DFT results

compound & space group & theory & result \\
\hline
ZrHfGeSiO8 & I-4, #82 & MACE-MPA-0+D3(BJ) (machine-learned potential) & compression modulus 225 GPa \\
Zn4S3Se & Amm2 & PET-OMAD-S (machine-learned potential) & heat of formation -0.78 eV atom⁻¹ \\
Zr3HfN4 & Cmmm, #65 & r²SCAN & unit-cell parameter a 6.471 Å; cell length b 9.140 Å; cell length c 3.227 Å \\
ZnHgSSe & P3m1, #156 & GGA-PBEsol & heat of formation -0.40 eV atom⁻¹ \\